First-principles data

interstitial hydrogen near the Si(001)/SiO2 interface (model 2), interface 2, 0.1 Å deep in Si, 2 bonded Si neighbours when charged +1, 1 when charged -1
functional: HSE06
remark: one site in one model
net magnetic moment (spin only) in charge state -1: 0.00 μB
minimum bond length at the H atom (H–Si bond), charge state -1: 1.476 Å
intrinsic atomic orbital (IAO) partial charge of H in charge state -1: -0.14 e

elementary step WO2Cl2* + * → WOCl2* + O* on W(110)
functional: harmonic transition-state theory on r²SCAN+rVV10//rev-vdW-DF2
remark: the same calculation in rev-vdW-DF2 missed its lab check on barriers; a pose with a barely broken bond is lower; the saddle has no imaginary mode on a rigid slab; it probably has a faster way to split; further bonds break past the saddle
log₁₀ of the forward rate constant k_f (s⁻¹) at 200 °C: 10.5
log₁₀ of the forward rate constant k_f (s⁻¹) at 300 °C: 11.0
log₁₀ of the forward rate constant k_f (s⁻¹) at 400 °C: 11.3